- alpha-yttrium fluorosulfide(100) slab, slab thickness = 9.3 Å: r²SCAN+D3(BJ)+SOC calculated smallest direct gap 2.427 eV